[PBE] ScTaFe (Fmmm), (110) surface, 9.0 Å film (remark: doubtful): vacuum work function = 3.68 eV
[PBE] TiTaSiGe (Cm, no. 8), (010) face, film 3.6 angstroms in thickness: vacuum work function = 3.99 eV
[HSE06] ordered RuGe₀.₅Si₀.₅ (P2₁, no. 4), (100) face, film 14.4 angstroms in thickness: vacuum work function = 4.73 eV
[PBEsol] orthorhombic MnCoSi (Pnma), (010) surface, 5.4 Å film: vacuum work function = 4.76 eV